First-principles data

[harmonic transition-state theory on RPBE//rev-vdW-DF2] the reaction Rh(CH2CHCH2)2* → Rh(CH2CHCH2)(CH2CHCH)* + H* on Si-terminated MnP-type RhSi(011) (axes b < a < c): log10 of the forward rate constant in s⁻¹ (200 °C) = 4.6, log10 of the forward rate constant in s⁻¹ (300 °C) = 6.1, log10 of the forward rate constant in s⁻¹ (400 °C) = 7.1, log10 of the backward rate constant in s⁻¹ (300 °C, per site at unit coverages) = 5.4
[ωB97M-V//ωB97X-D3(BJ)] gas-phase dissociative ionization e⁻ + SiMe2(NHMe) → SiMe2⁺ + NHMe + 2 e⁻ (remark: not checked against measurements): thermochemical threshold energy at 0 K = 10.77 eV
[r2SCAN+rVV10] oxygen atom adsorbed on the clean (10-10) facet of GaN, coverage of 1.01 nm⁻²: shortest bond from adsorbate O to surface Ga = 1.83 Å, shortest bond from adsorbate O to surface N = 1.52 Å
[harmonic transition-state theory on optB88-vdW//rev-vdW-DF2] reaction Ru(CH3C(O)CC(CH3)O)(acac)2* → Ru(acac)2* + CH3C(O)CC(CH3)O* on Ru/Si-terminated CsCl-type RuSi(110), acac: acetylacetonate (remark: the same calculation in rev-vdW-DF2 missed its lab check on barriers): log10 of the forward rate constant in s⁻¹ (200 °C) = 8.3, log10 of the forward rate constant in s⁻¹ (300 °C) = 9.1, log10 of the forward rate constant in s⁻¹ (400 °C) = 9.7, log10 of the backward rate constant in s⁻¹ (300 °C, per site at unit coverages) = 6.4
[r²SCAN] low-density non-crystalline InGaZnO4 (mass density 5.24 g/cm³), Zn atom (bonded to 5 O; 3.54 Å from the defect) at interstitial H (charge -1; as H on metal; nearest metals Zn at 1.6 Å, Zn at 1.7 Å, Ga at 2.7 Å, Zn at 3.1 Å and In at 3.1 Å) (remark: not checked against measurements; a learned potential made the glass; usually not the lowest form at this charge; without the cell's charged background, about 0.2 eV higher per unit of positive charge; with the core hole its sign may differ): initial-state Zn 1s binding-energy shift (relative to its element's mean in the defect-free film) = -0.30 eV, initial-state Zn 1s binding-energy shift (relative to the same atom without the defect) = 0.09 eV
[transition-state theory on r2SCAN+rVV10] model SiOCH: methylated a-SiO2, 2.8 Si-CH3 nm⁻², 1.4 OH nm⁻², pentakis(dimethylamido)tantalum adsorbed on a full inhibitor layer of (dimethylamino)trimethylsilane (bound by SiMe3(NMe2) + H* → SiC3H9* + C2H7N; 0.7 per nm²), in-plane cell area 1.45 nm², pressure of the gas 10 Pa (remark: not checked against measurements; one patch of a glass that a learned potential made; the slab may have a lower form; with estimated vibrations): log10 of the equilibrium fractional coverage by the intact molecule, ignoring reactions (250 °C) = -9.0
[scalar-relativistic CCSD(T)] Br–Bi pair (neutral atoms, isolated), lowest potential curve found, separated-atom asymptote set to zero (remark: not checked against measurements): interaction energy (0.5 Å apart) = 3462.7 eV, interaction energy (0.6 Å apart) = 1882.9 eV, interaction energy (0.7 Å apart) = 1106.4 eV, interaction energy (0.8 Å apart) = 675.0 eV, interaction energy (0.9 Å apart) = 418.5 eV, interaction energy (1 Å apart) = 265.0 eV
[transition-state theory on HSE06-D3(BJ)//r2SCAN+rVV10] amorphous Si3N4 with 4.3 NH2 and 4.3 NH per nm², reaction Mo(CO)6 → Mo(CO)5* + CO at a full inhibitor layer of butanal (bound by butanal → C4H8O*; 0.9 per nm²), 1.16 nm² cell, gas at 10 Pa (remark: not checked against measurements; its edge-sharing tetrahedra may be unusually reactive; one patch of a glass that a learned potential made; the slab has a lower form; with estimated vibrations): log10 of the net rate per site in s⁻¹, ignoring competing reactions (150 °C) = -7.3, log10 of the net rate per site in s⁻¹, ignoring competing reactions (250 °C) = -6.0, log10 of the net rate per site in s⁻¹, ignoring competing reactions (350 °C) = -5.1